Q: What does r2SCAN meta-GGA give for a thin film exposing the (11-20) face of Co2NiSi3 (approx. thickness: 8 Å, orientation: {110} (parent cubic basis), substitution: Pd for outermost Co)?
A: The density of states within about 0.2 eV of the Fermi level is 0.385 states/eV per atom.

Q: What does MS-PBEl give for orthorhombic ordered Sr0.5Ca0.5Ga [Amm2, no. 38]?
A: The density of states within about 0.2 eV of the Fermi level is 0.490 states/eV per atom and the mean Fermi velocity is 5.182 10⁵ m/s.

Task: estimate the GGA-PBEsol result for cubic Rh3Sn [Pm-3m, no. 221].
Answer: density of states within about 0.2 eV of the Fermi level 1.075 states/eV per atom, mean Fermi velocity 3.196 10⁵ m/s, shear modulus (Hill average) 70.98 GPa, Young's modulus (Hill average) 193.2 GPa, elastic constant C11 271.3 GPa and elastic constant C12 211.7 GPa

Q: What does r2SCAN+D3(BJ)-ATM give for the (110) surface of tetragonal Ti2Mo2Ru [I4/mmm, no. 139] (4.4 Å slab)?
A: The density of states within about 0.2 eV of the Fermi level is 1.131 states/eV per atom.

Task: estimate the GGA-PBEsol result for the (001) surface of triclinic Pd7Cu4In [P-1, no. 2] (6.6 Å slab) (remark: doubtful).
Answer: density of states within about 0.2 eV of the Fermi level 0.783 states/eV per atom

Q: What does HSE06 hybrid DFT give for rhombohedral CaPuO4 [R-3m, no. 166] (remark: doubtful)?
A: The density of states within about 0.2 eV of the Fermi level is 0.182 states/eV per atom and the spin polarisation near the Fermi level is 100 %.

Q: What does r2SCAN meta-GGA give for the (10-10) surface of hexagonal Y3Pt2AuZn3 [P-62m, no. 189] (6.3 Å slab)?
A: The density of states within about 0.2 eV of the Fermi level is 0.619 states/eV per atom.

Task: estimate the GGA-PBEsol result for tetragonal CaAuZn3 [I4mm, no. 107].
Answer: density of states within about 0.2 eV of the Fermi level 0.452 states/eV per atom

Q: What does HSE06 hybrid DFT give for the (10-10) surface of hexagonal Ca2YGa6 [P6/mmm, no. 191] (12.7 Å slab) (remark: doubtful)?
A: The density of states within about 0.2 eV of the Fermi level is 0.372 states/eV per atom.

Q: What does v2-sregTM give for the (010) surface of Sr2CaAu [Pnma] (15.5 Å film)?
A: The density of states within about 0.2 eV of the Fermi level is 0.957 states/eV per atom.

Q: What does r2SCAN meta-GGA give for the (10-10) surface of trigonal IrPd2Te6 [P-31m, no. 162] (12.3 Å slab)?
A: The density of states within about 0.2 eV of the Fermi level is 0.538 states/eV per atom.

Task: estimate the MGGAC result for the (010) surface of monoclinic PtPdTeSe3 [Pc, no. 7] (6.0 Å slab).
Answer: density of states within about 0.2 eV of the Fermi level 0.376 states/eV per atom